LiS2Sc in R-3m
functional: HSE06 hybrid DFT
calculated electronic band gap: 2.52 eV

AlNaS4Sn in I-4
functional: r2SCAN meta-GGA
total magnetic moment per atom: 0.00 Bohr magnetons per atom